Calculated properties

MACE-MPA-0 (machine-learned potential) predicts that Al2 Hf1 Mn3 (space group P4/mmm) (+5.4% shear strain between [100] and [001]) (remark: without LO-TO splitting) has a highest zone-center phonon of 272 cm-1.

HSE06+D3(BJ) gives Ag2Au2Br3Cl5 (space group P1) an electron effective mass of 0.93 m_e.